Simulation summary

Formula; Symmetry; Theory; Remark; Highest-frequency Γ mode without LO–TO splitting [cm^-1]
ordered MgS0.2Te0.8; I-4m2; r2SCAN+D3(BJ); without LO-TO splitting; 320